Q: What does r2SCAN meta-GGA give for a vacancy of Si next to interstitial F in 4H-SiC [P63mc] (on the quasi-cubic site of Si, net spin 1 μB at charge -2 and 0 μB at charge -3) (remark: such values missed their lab check)?
A: The reorganisation energy λ for q = -2, starting at the q = -3 equilibrium geometry is 0.30 eV, the S (q = -2, from the q = -3 geometry) is 5.5, the ħΩ (charge -2, -2/-3 configuration coordinate) is 44 meV, the reorganisation energy λ for q = -3, starting at the q = -2 equilibrium geometry is 0.38 eV, the S (q = -3, from the q = -2 geometry) is 7.0 and the ħΩ (charge -3, -2/-3 configuration coordinate) is 46 meV.

Task: estimate the r2SCAN meta-GGA result for a Zn atom (bonded to 4 O; to 3 O without the defect; 2.52 Å from the defect) at interstitial H (charge +1; as a hydroxyl; nearest metals Zn at 2.3 Å, Zn at 2.5 Å, Ga at 2.7 Å, Ga at 3.0 Å and In at 3.0 Å) in amorphous InGaZnO4 (cooled at 270 K/ps) (remark: such values missed their lab check; a learned potential made the glass).
Answer: C_Q(⁶⁷Zn) 17.6 MHz and EFG tensor asymmetry 0.15

Q: What does PBEsol on HSE06 geometries give for Hf on Y's site in cubic Y2O3 [Ia-3] (charge 0, spin 1/2, on the Y site with 6 O at a mean 2.28 Å, about C1 symmetry, nucleus: O with 1 Hf at 2.06 Å and 3 Y at 2.30 to 2.37 Å, 2.37 Å from the atom with the most spin)?
A: The a_iso(¹⁷O) is -15.1 MHz, the ¹⁷O dipolar hyperfine coupling T (A∥ = a_iso + 2T) is -2.24 MHz, the e²qQ/h for ¹⁷O is -0.96 MHz and the net spin within the atom's Voronoi cell is 0.052 electrons.

Q: What does r2SCAN meta-GGA give for Al substituting for Co at the Σ9 (221)[1-10] symmetric tilt grain boundary in fluorite CoSi2 (2.36 solute atoms per nm²)?
A: The shortest Al-Si contact is 2.39 Å, the shortest Al-Co contact is 2.42 Å, the Bader charge of the Al solute is 2.00 e and the expansion normal to the boundary relative to the clean boundary is 0.11 Å.